First-principles data

Compound, Space group, Functional, Result
In3ZrY2, P4/mmm, r²SCAN, absorption cross section per unit volume of a small sphere in water from 400 to 700 nm 15 μm²/μm³; absorption cross section per unit volume of a small sphere in water from 700 to 1350 nm 6.8 μm²/μm³
CdC4N2H4Cl2, C2/m, r2SCAN+rVV10, hole effective mass along the b axis 1.2 m0; hole mass 3° off the ab-plane normal 1.5 m0; m_h at 3° to [100] 8.6 m0